First-principles data

- Ru3V2Zr (P4/mmm): HSE06 calculated VBM–CBM gap 0.00 eV
- ZnAgAsO4 (I-4): PBEsol calculated VBM–CBM gap 0.82 eV
- Al2CuLiSe4 (I-42m): HSE06 calculated VBM–CBM gap 2.58 eV
- (11-20) PbHf2C MAX phase surface, 6.7 Å thick: rev-vdW-DF2 calculated VBM–CBM gap 0.00 eV
- (1 0 0) RhCaSi surface (P4/nmm), 6.1 Å thick: HSE06 calculated VBM–CBM gap 0.00 eV
- CaRhBi (Pnma), (110) surface, 7.9 Å film: PBEsol calculated VBM–CBM gap 0.00 eV
- Y5CS5 (C2/m): HSE06 calculated VBM–CBM gap 0.00 eV
- GaBN2 (Amm2): r2SCAN+rVV10 calculated VBM–CBM gap 3.18 eV